With r2SCAN, we obtain for Ga6PAs3Sb2 (space group P3m1, No. 156) a lattice parameter along the a axis of 4.080 Å, a lattice constant c of 20.24 Å, a theoretical density of 5.222 g/cc and a mean nearest-neighbor separation of 2.468 Å.
With r²SCAN+D3(BJ), we obtain for HfPt2Se3Te3 (space group P3m1, No. 156) a lattice parameter along the a axis of 3.846 Å, a lattice constant c of 17.24 Å, a theoretical density of 8.936 g/cc and a mean nearest-neighbor separation of 2.661 Å.
With r²SCAN+D3(BJ), we obtain for HfZrSnSe6 (space group P312) (-1% biaxial strain in the (0001) plane) a lattice parameter along the a axis of 6.510 Å, a lattice constant c of 6.292 Å, a theoretical density of 6.200 g/cc, a mean nearest-neighbor separation of 2.675 Å, a shortest Zr–neighbor distance in the first coordination shell of 2.692 Å and a maximum distance from Zr to its first-shell neighbors of 2.692 Å.
Calculations on Sr2BiSbO6 (space group R-3, No. 148) with r2SCAN yield a lattice parameter along the a axis of 6.005 Å, a lattice constant c of 14.22 Å, a theoretical density of 6.755 g/cc, a mean nearest-neighbor separation of 2.131 Å, a shortest Bi–neighbor distance in the first coordination shell of 2.329 Å and a maximum distance from Bi to its first-shell neighbors of 2.329 Å.